DFT results

formula; case; method; remark; quadrupolar coupling C_Q(²H) [MHz]; EFG tensor asymmetry
amorphous GaZnO_x (Ga/Zn = 1/5); "H atom (of a hydroxyl; nearest O at 0.987 and 1.73 Å; its O has Zn at 2.01 Å (which has 4 O), Zn at 2.04 Å (4 O), Zn at 2.24 Å (5 O)) at interstitial H (charge -1; as a hydroxyl; nearest metals Zn at 2.3 Å, Zn at 2.3 Å, Ga at 2.4 Å, Zn at 2.4 Å and Zn at 2.6 Å)"; r2SCAN; "such values missed their lab check, which had only other elements; a learned potential made the glass; it may ionize in a larger cell; metals trap two of the electrons, and in HSE06 such forms are almost never as stable as charge +1"; 0.223; 0.09